Calculations on Ge1 N1 Ti2 [P63/mmc] with r2SCAN yield a theoretical band gap of 0.00 eV.
With r2SCAN, we obtain for Fe2 Ge1 Ni3 O8 [R3m] a theoretical band gap of 1.04 eV.